DFT results

1. Al₂Pt₇CaBa₂ (space group C2/m): r2SCAN a 9.753 angstrom, lattice parameter b 5.634 angstrom, lattice parameter c 9.199 angstrom
2. SnLaSe(100) surface (space group P4/nmm), slab thickness = 4.2 Å: LDA (remark: doubtful) N(E) within ~0.2 eV of EF 0.176 states/eV per atom
3. Cs5CuBi2 (space group R-3m), (11-20) surface, 16.1 Å film: rev-vdW-DF2 (remark: doubtful: it includes the strain energy of another functional's geometry) surface energy per unit area 0.31 J/m2
4. TaHf₇C₆N₂ (space group Cm), neutral Hf vacancy (site 6 of 7), supercell of 48 atoms: HSE06 N(E) within ~0.4 eV of EF 0.138 states/eV per atom
5. GaMo₄GeC₂(112̄0) surface (space group P6̄m2), slab thickness = 6.2 Å: HSE06 (remark: doubtful: it includes the strain energy of another functional's geometry) surface energy per unit area 2.33 J/m2
6. chalcopyrite zinc germanium phosphide, Zn-site Mg, 1 in every 8 substituted: HSE06 energy of substitution -0.25 eV
7. Co2Au10In3Sn (space group Cm): HISS computed band gap 0.00 eV
8. ScMg₇ (space group Fm3̄m): r2SCAN N(E) within ~0.4 eV of EF 0.684 states/eV per atom
9. SnMgKCsS₄ (space group I222): PBE0-1/3 mean atomic volume 27.9 Å3/atom
10. Pt₄La₃Ge₄ (space group Immm), neutral interstitial Pt, supercell of 33 atoms: r2SCAN N(E) within ~0.4 eV of EF 0.534 states/eV per atom
11. Cu₇YO₁₂ (space group Im3̄), neutral O vacancy, 40-atom supercell, referenced to the pure elements: MACE-MPA-0 (machine-learned potential) ΔEf 0.92 eV
12. AuBa₂P(112̄0) surface (space group R3m), slab thickness = 11.4 Å: r2SCAN surface energy per unit area 0.44 J/m2
13. Sn₃In₂S₇ (space group P2₁/m), neutral S vacancy (site 6 of 7), supercell of 48 atoms: r2SCAN computed largest gap near EF 0.366 eV, computed energy gap between occupied and unoccupied states 0.000 eV
14. Cr₄ZnCuS₈ (space group F222), neutral Cu antisite on the S site (next to 3 Cr and 1 Cu), supercell of 28 atoms: PBEsol average outward displacement of the defect's nearest neighbors 0.138 angstrom, maximum host-atom displacement Δr_max 0.428 angstrom
15. ordered GeS₀.₅Te₀.₅ (space group Pmc2₁), sheet, 1L nanosheet: rVV10 effective mass of electrons 0.21 mₑ
16. Ta3Mo (space group P21/m), (010) surface, 6.9 Å film: r2SCAN computed band gap 0.00 eV
17. Ni2AgCuIn2 (space group P3m1): PBEsol mean atomic volume 14.8 Å3/atom
18. L12 InAg₃, Ag-site Ru, 1 in every 24 substituted: HSE06 (remark: doubtful) energy of substitution 1.15 eV
19. Nb3In (space group P4/mmm): r2SCAN a 3.434 angstrom, lattice parameter c 6.393 angstrom
20. Rh₆Fe₂B (space group Fm3̄m), B-site Al, 1 in every 4 substituted: PBEsol energy of substitution 3.97 eV
21. BiInO₂(101̄0) surface (space group P6₃/mmc), slab thickness = 14.5 Å: r2SCAN+D3(BJ) vacuum work function 4.12 eV
22. Li3YAs2 (space group P-3m1), (10-10) surface, 10.9 Å film: HSEsol computed lowest direct bandgap 0.929 eV
23. indium nitride (InN) (space group F4̄3m), In-site Ru, 1 in every 16 substituted: AM05 (remark: doubtful: it includes the strain energy of another functional's geometry) energy of substitution 2.42 eV
24. CdAs2 (space group Pna21): LDA (remark: doubtful: it includes the strain energy of another functional's geometry) ΔHf 0.02 eV atom⁻¹; vs observed: CdAs2 (I4122): formation enthalpy = -18 kJ/mol
25. Sn₄Ti₆Zr (space group R3̄m): r2SCAN a 5.702 angstrom, lattice parameter c 22.55 angstrom
26. SnCuPd (space group I4/mmm): HSEsol computed band gap 0.00 eV
27. GaBiO4 (space group Cmmm): PBEsol mean atomic volume 11.9 Å3/atom
28. SrCa3Ge2 (space group Pmc21): PET-OMat-S+D3(BJ) (machine-learned potential) ΔHf -0.66 eV atom⁻¹
29. Pd₂RuTa (space group P4/mmm), Ta-site Zr, 1 in every 8 substituted: optB88-vdW (remark: doubtful: it includes the strain energy of another functional's geometry) energy of substitution -0.86 eV
30. Sn₂Ta(0001) surface (space group P6₄22), slab thickness = 7.4 Å: PBEsol vacuum work function 4.26 eV
31. Ga₂Ti, (001) film, approximately 12 Å thick, with Ge on the outermost Ga sites: PBEsol ⟨dNN⟩ 2.682 angstrom, thickness between the outermost atoms 10.55 angstrom, nearest-neighbour distance from a substitution site to the rest of the slab 2.774 angstrom
32. LaAuO (space group P4/nmm), (101) surface, 7.0 Å film: HSE12s computed band gap 0.99 eV